Computed values

BaPoO<sub>3</sub> in R3c | DFT (r2SCAN) | atomic volume 17.5 Å³ per atom
VFeCs<sub>2</sub>S<sub>4</sub> in F222 | hybrid DFT (HSE06) | theoretical energy band gap 1.29 eV
ScNbO3 in Cmc21 | DFT (r2SCAN) | E<sub>f</sub> -3.23 eV/atom
Au<sub>3</sub>Mn<sub>2</sub>Si in P4/nmm | DFT (r2SCAN) | ρ 12.54 g/cc | energy relative to competing phases 91 meV/atom | cohesive energy per atom 3.76 eV/atom | DOS at E<sub>F</sub> 0.35 per eV per atom
SnNiSb<sub>2</sub> (100) in Immm, spin-paired calculation | DFT (r2SCAN) | surface formation energy 0.64 J/m²
Ge<sub>2</sub>SiP<sub>4</sub> in Pnma | r2SCAN+rVV10 | net spin moment 0.00 Bohr magnetons per atom
Zn₃CdCoY in R3m | DFT (r2SCAN) | theoretical energy band gap 0.00 eV
Be<sub>5</sub>BaP<sub>4</sub> in I-4m2 | DFT (r2SCAN) | ρ 3.27 g/cc | cohesive energy per atom 4.04 eV/atom